Computed values

Formula & Symmetry & Functional & Energy of mixing from VC and WC in the P-6m2 structure [meV/atom] \\
\hline
C$_{2}$VW & No. 44 & PET-OMat-S (machine-learned potential) & -14.35 \\